DFT results

We ran hybrid DFT (HSE06) on rhombohedral InAl3PAs3 (No. 160) and found that its theoretical VBM–CBM gap is 2.1 eV.

We ran DFT (r2SCAN) on the (11-20) facet of hexagonal chromium dinitride (No. 187) (film thickness 8.0 Å) (remark: doubtful) and found that its theoretical VBM–CBM gap is 0.0 eV.